r2SCAN meta-GGA gives an unsupported 1.06-nm-thick nanosheet with (110) faces, made of cubic AlIr (Pm-3m) (5 atomic layers) an optimized spacing between layers 1 and 2, counted from the top surface of 2.135 Å, an optimized spacing between layers 2 and 3, counted from the top surface of 2.107 Å and an optimized spacing between layers 3 and 4, counted from the top surface of 2.107 Å.
r2SCAN meta-GGA gives B on Si's site next to interstitial O in diamond cubic Si (Fd-3m) (charge -1) (remark: such values missed their lab check; one k-point can split like atoms by about 0.3 eV; the frozen core may make Si's shifts 10 to 20% too large) an initial-state chemical shift of the silicon 2p binding energy for one atom 1.1 Å from the centre of the defect, referenced to the perfect lattice of -0.12 eV, an initial-state Si 2p core-level shift (CLS) in binding energy vs. pristine bulk, mean over 2 atoms 2.6 Å from the defect centre of -0.26 eV, an initial-state chemical shift of the silicon 2p binding energy for one atom 2.9 Å from the centre of the defect, referenced to the perfect lattice of -0.02 eV, an initial-state chemical shift of the silicon 2p binding energy for one atom 3.1 Å from the centre of the defect, referenced to the perfect lattice of -0.49 eV, an initial-state chemical shift of the silicon 2p binding energy for one atom 3.2 Å from the centre of the defect, referenced to the perfect lattice of -0.49 eV and an initial-state chemical shift of the silicon 2p binding energy for one atom 3.3 Å from the centre of the defect, referenced to the perfect lattice of -0.42 eV.
r2SCAN meta-GGA predicts that polar orthorhombic ZrO2 with Ce substituting for 6.25% of the cations ((001) film at -2% biaxial strain, one quasi-random Zr30Ce2O64 cell, uniform polarization reversal with the polar and spacer layers swapping roles) (remark: the same calculation in r2SCAN+rVV10 missed its lab check; real films switch at far lower fields) has a forward-switching intrinsic E_c, from the steepest gradient of the energy–polarization path of 8.9 MV/cm and an intrinsic coercive field from the maximum slope of the switching path, backward of 8.9 MV/cm.
r2SCAN+rVV10//rev-vdW-DF2 predicts that the reaction CH3CCH2* → CH2CCH2* + H* on Si-terminated NiSi2(111) (remark: not checked against measurements) has a surface reaction energy ΔE, each adsorbate in its own cell of -0.15 eV.
r2SCAN meta-GGA predicts that an unsupported 1.17-nm-thick nanosheet with (10-10) faces, made of hexagonal Ru (elemental ruthenium) (P6_3/mmc) (10 atomic layers, both faces Ru-terminated and cut 0.78 Å above the next layer, with 8.7 O atoms/nm² adsorbed in an ordered layer on the top face) (remark: magnetic here, unlike the bulk, perhaps spuriously) has an optimized spacing between layers 1 and 2, counted from the top surface of 0.751 Å, an optimized spacing between layers 2 and 3, counted from the top surface of 1.579 Å and an optimized spacing between layers 3 and 4, counted from the top surface of 0.740 Å.
binary-encounter-Bethe (BEB) theory on Hartree-Fock orbitals with an ωB97M-V threshold gives gaseous BCl2(OMe) (name: dichloro(methoxy)borane) (remark: not checked against measurements) an electron-impact ionisation rate coefficient for Maxwellian electrons at kT = 2 eV of 1.2e-16 m³/s, an electron-impact ionisation rate coefficient for Maxwellian electrons at kT = 3 eV of 1.4e-15 m³/s, an electron-impact ionisation rate coefficient for Maxwellian electrons at kT = 5 eV of 1.1e-14 m³/s and an electron-impact ionisation rate coefficient for Maxwellian electrons at kT = 10 eV of 6.9e-14 m³/s.
HSE06 hybrid DFT predicts that a native carbon interstitial in diamond (carbon) (in its lowest form at each charge) (remark: the spin is unsure) has a (+1/0) charge transition level above the VBM at -1.5% hydrostatic volume change of 1.100 eV, a (+1/0) charge transition level above the VBM at +1.5% hydrostatic volume change of 1.081 eV, an ε(+1/0) − E_VBM at -2% (001) biaxial strain, lowest-energy orientation of 0.865 eV, an ε(+1/0) − E_VBM at +2% (001) biaxial strain, lowest-energy orientation of 0.907 eV, a (+1/0) charge transition level above the VBM at -1% strain under uniaxial stress along [110], most favorable defect orientation of 1.020 eV and a (+1/0) charge transition level above the VBM at +1% strain under uniaxial stress along [110], most favorable defect orientation of 1.056 eV.
r2SCAN meta-GGA gives a threefold-coordinated Si atom with one dangling bond and three O neighbours, near the interface between SiO2 and Si0.75Ge0.25(001) strained to the Si lattice (3.6 Å into the amorphous SiO2 from interface 2, total charge 0, reaction: Si• + HCl → Si-Cl + H) (remark: one path at one site in one model; the released atom ends up bonded, not free; an end point may not be fully relaxed; more than one step, with one saddle converged; not checked against measurements) a ΔE_TS vs. DB⁰ + HCl(g) of 0.13 eV.
r2SCAN ΔSCF on r2SCAN+rVV10 geometries predicts that a C atom (in C4H10O3P; bonded to 3 H and C) of reacted BuPO3H2 (split into C4H10O3P (on Hf) and H (on O)) on hydroxylated monoclinic HfO2(-111) surface (2.3 terminal OH/nm², 2.3 bridging OH/nm²) (coverage 0.76 per nm²) (remark: its lab check passed, but had no case like this; other products may be lower) has a BE(C 1s) relative to E_vac of the surface prior to adsorption (single-line experimental calibration) of 290.36 eV.
RPBE//rev-vdW-DF2 predicts that CCC* on the Si-terminated RhSi(011) surface (MnP structure type, axes b < a < c) (remark: the same calculation in rev-vdW-DF2 missed its lab check) has a formation energy ΔE_f with respect to gaseous CH4 and H2 of 7.37 eV.
r2SCAN meta-GGA predicts that interstitial H near the interface of Al2O3 on As-terminated In0.5Ga0.5As(001) (5.0 Å into the amorphous Al2O3 from interface 1, the upper As-terminated (001) face of In0.5Ga0.5As against Al2O3, bonded to 1 O at charge +1, bonded to 2 Al at charge -1, Fermi level at the VBM of In0.5Ga0.5As, against H2 molecules) (remark: one site in one model; its depth differs with its charge; not checked against measurements) has a formation energy of the -1 charge state of 0.29 eV.
HSE06 hybrid DFT predicts that Zr_i diffusion in zinc-blende Si0.5Ge0.5 (an ordered alloy, path: the lowest for long-range travel, charge +1) (remark: a change of spin could lower the barrier; not checked against measurements) has a migration energy of 2.39 eV, a migration volume (positive if pressure raises the barrier) of 10.6 Å^3, a minimum ∂E_m/∂ε_biax over orientations, (001) plane, tensile strain positive of -75 meV/%, a biaxial strain sensitivity of the activation energy for migration, (001) plane, tension positive, signed maximum over orientations of -68 meV/%, a minimum strain derivative of the migration barrier over orientations, uniaxial stress along [110] (tensile strain positive) of -88 meV/% and a max. dE_m/dε over orientations (uniaxial stress ∥ [110], tensile ε > 0) of 23 meV/%.